HSE run on Al4GaInN3P3 (space group Cm), uniaxial strain ε = +3% along [100] finished: volume per atom = 16 Å^3/atom
PET-OMat-S (machine-learned potential) run on CoRu7 (space group Fm-3m) finished: volume per atom = 13 Å^3/atom
DFT-LDA run on GeK4Sb4Si (space group I222) finished: ΔHf = -0.3 eV/atom
r2SCAN+D3(BJ)+SOC run on HfRh2Zn (space group I4/mmm), lattice parameters set to TaRh2Zn values finished: calculated band-gap energy = 0.0 eV
HLE17 run on HgSe2Zn (space group P-4m2) finished: average electron effective mass = 0.08 m_0
vdW-DF3-opt2 run on Cl2PtS2 (space group C2/m) finished: lowest q = 0 optical phonon frequency ν_opt (minus sign if imaginary) = 97.85 cm-1
DD-RSH-CAM run on HgMgS2 (space group R-3m), under an applied pressure of 4 GPa finished: calculated band-gap energy = 2.6 eV
r²SCAN run on Mg3N2 (space group R-3c) finished: volume per atom = 12 Å^3/atom
r²SCAN run on Nb3Ti5 (space group P4/mmm) finished: calculated band-gap energy = 0.0 eV
SevenNet-l3i5 (machine-learned potential) run on PdRu5Si4 (space group P4/mmm) finished: volume per atom = 13 Å^3/atom
GGA-PBEsol run on Cd4MgTe5 (space group R3m), uniaxial strain ε = +2.25% along [1-100] (remark: without LO-TO splitting) finished: highest optical phonon frequency at Γ = 259 cm-1
PET-MAD-S 1.6 (machine-learned potential) run on CaCuGaLa (space group F-43m) finished: lowest q = 0 optical phonon frequency ν_opt (minus sign if imaginary) = 37.87 cm-1
HSE run on Ga2Se2Te (space group I41md), +3% biaxial strain in the (100) plane finished: calculated band-gap energy = 2.3 eV
r²SCAN run on PSc2Se (space group R-3m) finished: volume per atom = 20 Å^3/atom
r2SCAN-L run on CN2Nb2V (space group I4/mmm), lattice parameters set to TiNb2CN2 values finished: electronic density of states near the Fermi level (within about 0.2 eV) = 0.555 states/eV per atom
r2SCAN-L run on GeRu4Si3Sr2 (space group Amm2) finished: electronic density of states near the Fermi level (within about 0.2 eV) = 0.404 states/eV per atom
HISS run on PPdY (space group P63/mmc) finished: volume per atom = 19 Å^3/atom
HSE run on MgS4Te2Zn5 (space group Cm) finished: average Mg-site bond length (4 nearest neighbors) = 2.470 angstrom
vdW-DF2 run on O6SnSrTe (space group P312) finished: hole conductivity effective mass (directional harmonic mean) = 4.041 m_0, Hill shear modulus = 42.89 GPa, Hill-averaged Young's modulus = 110.0 GPa, elastic constant C11 = 190.9 GPa, elastic constant C12 = 87.62 GPa
HSE run on LaO9Sc5 (space group Cm), uniaxial strain ε = -2.4% along [010] finished: calculated band-gap energy = 4.6 eV
HSE run on Cd2GeSe6Sn3 (space group C2/m) (remark: doubtful: it includes the strain energy of another functional's geometry) finished: ΔHf = -0.4 eV/atom
GGA-PBEsol run on CsH2K (space group R3m) finished: calculated band-gap energy = 2.5 eV
GGA-PBEsol run on CCrFe2Sn (space group P4/mmm), uniaxial strain ε = +3% along [001] (remark: without LO-TO splitting) finished: highest optical phonon frequency at Γ = 628 cm-1
CAM-B3LYP+SOC run on Al2As3B4Sb3 (space group P3m1) finished: calculated direct gap Eg,dir = 3.679 eV